Computed values

PBE+U gives Ca2MnAlO5 (Ima2) a net magnetization of 0.4 μB/atom.
MACE-MPA-0 (machine-learned potential) gives Co2NiCu (Cm) a bulk modulus B0 of 188 GPa.
CHGNet 0.3.0 (machine-learned potential) gives Li2FeCoP2 (P-4m2) (-0.5% equibiaxial strain in (001)) a strain energy of 0.191 meV per atom and a ⟨σ∥⟩ (tension positive) of -0.478 GPa.
PET-OMat-S (machine-learned potential) predicts that Sr2FeOsO6 (P4/mmm) has a bulk modulus B0 of 152 GPa.
HSE06@PBE gives GeBiSb3Te7 (P3m1) (+2% biaxial strain in the (0001) plane) (remark: doubtful: the step to a band edge, which was taken from another method's bands, may not hold here) a calculated bandgap energy of 0.3 eV.
PBEsol gives CrTaN2 (P4/mmm) a net magnetization of 0.6 μB/atom.
LDA gives AlInN2 (P3m1) an atomic volume of 13 Å3/atom.
rev-vdW-DF2 gives Hf5S6Se4 (Cm) a hole eff. mass (directional harmonic avg.) of 0.542 m₀.
r²SCAN0 predicts that LiAlO2 (Pna21) (at the lattice parameters of LiGaO2) has a calculated bandgap energy of 7.6 eV.
HSEsol predicts that Hf2N2O (C2/c) has a calculated bandgap energy of 3.1 eV.
PBE gives Cu2GaAlS4 (I-4) (+1.5% equibiaxial strain in (001)) a hole eff. mass (directional harmonic avg.) of 0.533 m₀, a strain energy of 2.304 meV per atom and a ⟨σ∥⟩ (tension positive) of 1.330 GPa.
PBE gives anatase HfO2 (remark: doubtful: it includes the strain energy of another functional's geometry) a structural energy difference relative to the P21/c form of -3.74 meV per atom.